Within the Bethe-Salpeter equation (on r2SCAN's bands, from G0W0's gap), Ga2K2Sb2O7 (P-3m1) is found to have a calculated photon energy of the first bright exciton (counted from G0W0's gap) of 4.63 eV. Within HSE06, NbBi2SbO8 (C2) is found to have a calculated least direct gap of 3.52 eV. Ho2SeS2 (Immm) was studied in HSE06 (remark: 4f levels left out), where its calculated least direct gap equals 3.01 eV. HfOBr2 (Immm) was studied in r2SCAN+rVV10, where its highest vibration at Γ, without the longitudinal shift equals 474 cm⁻¹. ZrCu5 (F-43m) was studied in isotropic Eliashberg theory in PBEsol, where its superconducting temperature by isotropic Eliashberg theory equals 0.9 K. CaN2 (I4/mmm) was studied in PBEsol, harmonic, where its lowest optical phonon at Γ (negative if imaginary) by PBEsol equals 275 cm⁻¹, its highest phonon at Γ without the LO shift by PBEsol equals 1560 cm⁻¹, its lowest phonon among the waves that double the cell (negative if imaginary) by PBEsol equals 79 cm⁻¹, its most imaginary phonon (negative, or 0 if there is none) by PBEsol equals 0 cm⁻¹, its top of the phonon spectrum by PBEsol equals 1560 cm⁻¹ and its mean phonon frequency by PBEsol equals 380 cm⁻¹. CaPbHgO4 (P2/m) was studied in r²SCAN, where its density equals 8.68 g/cm³, its energy above competing phases equals 37 meV/atom and its cohesive energy equals 3.87 eV/atom. Within HSE06, SrLiP (P-6m2) is found to have a volume of 22.3 Å³/atom. Within r2SCAN with independent particles and HSE06's gap, where absorption reaches 1 per μm, CsLuF4 (Cmcm) (gap: HSE06, wavelength: 589, thickness: 500) (remark: by direct transitions alone, 0.23 eV above the indirect gap) is found to have a photon energy at which absorption reaches 1 per μm of 8.41 eV. Cu2BiI2 (P-3m1) was studied in r2SCAN+rVV10, where its formation energy equals -0.12 eV/atom. ScBrF2 (P4/mmm) was studied in r²SCAN, where its electronic permittivity equals 2.93, its lowest optical vibration equals 53 cm⁻¹, its highest vibration at Γ, with the longitudinal shift equals 610 cm⁻¹, its largest principal refractive index equals 1.94 and its largest principal Born charge of Sc equals 5.07 e. Within HSE06, WCdBa2O6 (R3) is found to have a magnetic moment of 0.00 μB/atom. Within r²SCAN, Ti5Sr4P2O9 (P4/mbm) (NM calculation) is found to have a volume of 13.7 Å³/atom. Within r2SCAN, for the best-conducting or the mean polarisation, RuReW5Ta3 (P4mm) is found to have an energy of the lowest plasmon for the best-conducting or the mean polarisation of 15.86 eV. I (Immm) (NM calculation) was studied in r2SCAN+D4, where its density equals 5.04 g/cm³ and its states at Fermi level equals 0.495 per eV per atom. As measured, I2 (Cmce) has a density of 4.94 g/cm³. Within r²SCAN, Pd2Zr (I4/mmm) is found to have a formation energy of -0.79 eV/atom. Within r²SCAN, Zn4B6O13 (I-43m) is found to have an electron effective mass of 0.66 m_e. Within HSE06, RbSeO2F (Pc) is found to have a calculated least direct gap of 4.15 eV. Within r2SCAN+rVV10, AgK2As3Se6 (P21/c) is found to have a formation energy of -0.53 eV/atom. ReYC (P42/mmc) was studied in r2SCAN+rVV10, where its mean absorption of a small sphere in water from 700 to 1350 nm equals 4.0 μm² per μm³ and its mean absorption of a small sphere in water from 400 to 700 nm equals 21.0 μm² per μm³. alpha-GaGeTe (temperature: 600) was studied in scattering in proportion to the density of states in PBEsol with spin-orbit coupling, where its Seebeck coefficient without doping at 600 K, with scattering in proportion to the density of states equals -61 μV/K. Within r²SCAN, Pt2O3F2 (C2/c) is found to have a formation energy of -0.82 eV/atom. Al6Cu8Li15 (R-3m) was studied in r²SCAN, where its formation energy equals -0.13 eV/atom. SnRbF3 (Pnma) was studied in HSE06, where its calculated band gap equals 4.55 eV.